## solid Fe(C5H4Me)2, crystalline molecular solid, P21/c symmetry, primitive-cell Z = 4
rev-vdW-DF2 results
remark: this method missed its lab check on differences between like compounds
zero-point contribution to ΔH_sub: -3.2 kJ mol⁻¹